* monoclinic K3BN2 [P2_1/c, monoclinic], no spin: r²SCAN volume 19.4 Å³/atom